DFT results

tetragonal PdCd (No. 123) was studied in r2SCAN, where its calculated E_g equals 0.00 eV. monoclinic Hg2TeF5 (No. 8) was studied in r²SCAN+rVV10, where its calculated E_g equals 0.00 eV. monoclinic ScHf2Ir2PtSnBiTe (No. 8) was studied in HSE06, where its calculated E_g equals 0.80 eV. Within G0W0 with spin-orbit coupling, orthorhombic Mg2CdSeS2 (No. 36) is found to have a calculated E_g of 4.07 eV. Within HSE06, cubic ZnNb4Se8 (No. 216) is found to have a calculated E_g of 0.60 eV. Within r²SCAN+U, triclinic silver titanate (No. 2) is found to have a calculated E_g of 1.76 eV. hexagonal CsMo3O9 (No. 191) was studied in r²SCAN+rVV10, where its calculated E_g equals 0.00 eV. Within HSE06, rhombohedral TlDySe2 (No. 166) (remark: 4f levels left out) is found to have a calculated E_g of 1.71 eV.